compound  symmetry  method  cell volume per atom [Å³/atom]
monoclinic RbAuSeTe2  C2/c  r²SCANh  35.9